Computed values

With GW (G0W0@PBE), we obtain for GeSi11 (Pmm2) (+3% uniaxial deformation along [010]) a calculated energy band gap of 0.67 eV.